crystal, symmetry, system, method, remark, result
cubic AlGa3P4, P-43m, "Re at the Ga position, ordered phase of the alloy", r²SCAN with HSE06 band edges, such peaks were too low in GaN, vertical emission energy for radiative electron capture by the +1 state 1.55 eV
Dy2O3, Ia-3, "Sr on Dy's site, on the 8a site with 6 O neighbours at a mean 2.28 Å", r²SCAN with HSE06 band edges + a polaron self-interaction correction, a charge may not be stable; such peaks were too low in GaN; this method missed its lab check on levels, vertical emission energy for radiative electron capture by the 0 state 3.47 eV
hafnium zirconate, P21, "Ba at the Zr position, ordered phase of the alloy", r²SCAN with HSE06 band edges + a polaron self-interaction correction, a charge may not be stable; such peaks were too low in GaN, vertical emission energy for radiative electron capture by the -1 state 2.93 eV